formula	symmetry	functional	average volume per atom [A^3/atom]
LuY<sub>5</sub>Bi<sub>6</sub>	C2/m, monoclinic	PBEsol	30